{"compound": "Bi4SnTe7", "space_group": "P-3m1", "method": "HSE06 + spin-orbit coupling", "relaxation-time-normalized electrical conductivity of the undoped crystal parallel to the a axis at 300 K [×10¹⁸ per Ω m s]": 1.0, "relaxation-time-normalized electrical conductivity of the undoped crystal parallel to the a axis at 600 K [×10¹⁸ per Ω m s]": 4.0, "relaxation-time-normalized electrical conductivity of the undoped crystal parallel to the a axis at 900 K [×10¹⁸ per Ω m s]": 7.5}
{"compound": "yttrium(III) iodide", "space_group": "R3̄, rhombohedral", "method": "HSE06", "high-frequency dielectric constant": 4.02, "refr. index": 2.00, "Δn": 0.092, "normal-incidence reflectance below the band gap": 0.112, "electronic polarizability [Å³ per formula unit]": 20.2}